a dangling bond on twofold Al-coordinated O with H added near the interface between amorphous Al₂O₃ and a WSe₂ monolayer (1.5 Å deep in a-Al₂O₃, measured from interface 1) was studied in HSE06+D3(BJ) (remark: one site in one model; a lower structure may be missing; not checked against measurements), where its binding energy (positive if bound) relative to interstitial H 4.8 Å into the amorphous Al2O3 (Fermi level at the VBM of monolayer WSe2) equals 0.64 eV, its binding energy (positive if bound) relative to interstitial H 4.8 Å into the amorphous Al2O3 (Fermi level at mid-gap of monolayer WSe2) equals 0.64 eV and its binding energy (positive if bound) relative to interstitial H 4.8 Å into the amorphous Al2O3 (Fermi level at the CBM of monolayer WSe2) equals 0.25 eV.